Computed values

Within GGA-PBEsol, the point defect Na_{C} in 3C-silicon carbide (charge state +3, Na relaxed off-center) (remark: from a small supercell, whose images affect the defect strongly) is found to have a distance from Na to Si (the 3 nearest Si among the neighbors of Na and of its starting site) of 2.35 Å, a distance from Na to C (the 2 nearest C among the neighbors of Na and of its starting site) of 2.40 Å, a distance from Na to C (the 3rd nearest C among the neighbors of Na and of its starting site) of 2.42 Å and a distance from Na to Si (the 4th nearest Si among the neighbors of Na and of its starting site) of 2.87 Å.